compound & symmetry & system & theory & remark & formation enthalpy [eV] \\
\hline
Ti$_{2}$Mo$_{8}$Ge$_{3}$Si$_{3}$ & P1 & neutral Ti-site vacancy (V$_{Ti}$), 32-atom host supercell, chemical potentials taken from the elemental phases & TM & doubtful: it includes the strain energy of another functional's geometry & 2.66 \\
MgZn$_{2}$S$_{2}$Se & Cm & neutral S-on-Se antisite defect (S$_{Se}$), 36-atom host supercell, chemical potentials taken from the elemental phases & DFT-PBEsol & - & -0.33 \\
ScRh4Ga3 & R-3m & neutral Ga vacancy (14-fold site), 32-atom cell, from the pure elements & DFT-PBEsol & - & 2.35 \\
Ge$_{15}$Si & Cm & neutral Si-on-Ge antisite defect (Si$_{Ge}$) (site 14 of 15), Ge-rich limit, 64-atom supercell & DFT-r2SCAN & doubtful: the k-mesh, or the interpolation on it, may be too coarse & -0.21 \\
BaSrAgSb & F-43m & neutral Ag-on-Sr antisite defect (Ag$_{Sr}$), 32-atom host supercell, chemical potentials taken from the elemental phases & DFT-HSE06 & doubtful: it includes the strain energy of another functional's geometry & 2.18 \\
La$_{3}$Y$_{2}$Sn$_{3}$ & P6$_{3}$/mcm & neutral Sn-site vacancy (V$_{Sn}$), 32-atom host supercell, chemical potentials taken from the elemental phases & DFT-r2SCAN & - & 3.40 \\
Li2SnF6 & P42/mnm & neutral F vacancy (site 1 of 2), 36-atom cell, from the pure elements & DFT-PBEsol & - & 4.58 \\
In7GaSe6S2 & P3m1 & neutral S vacancy (site 2 of 2), 48-atom cell, from the pure elements & rVV10 & - & 2.42 \\